Computed values

* Ga5PAs3Sb (space group R3m), +1.5% uniaxial strain along [11-20]: r²SCAN energy difference ΔE with respect to the unstrained lattice 1.851 meV atom⁻¹, applied uniaxial stress (σ > 0 for tension) 1.655 GPa
* Ga6Se5S (space group P3m1, trigonal), uniaxial [1-100] strain of +2.4%: r²SCAN+D3(BJ) lattice parameter along the a axis 3.790 Å, lattice parameter c 23.81 Å, theoretical density 4.810 g/cm3, mean NN distance 2.431 Å, shortest Ga–neighbor distance in the first coordination shell 2.375 Å, maximum first-shell bond length around gallium 2.470 Å